Computed values

We ran r²SCAN+rVV10 on the etch step (*Si)(*SiH)2Si(OH) + HF(g) → (*Si)(*SiH)SiF(OH) + *SiH2 (HF breaking the Si-Si chain bond) on Si(110), with one H on each top Si atom (1.25 nm² cell) and found that its ZPE(TS) − ZPE(adsorbed reactant) is -0.12 eV, its ZPE correction to the transition-state energy relative to the separated reactants is -0.05 eV, its zero-point energy correction to the adsorption energy prior to reaction is 0.08 eV and its ΔE_ZPE for forming the product from the separated reactants is 0.04 eV.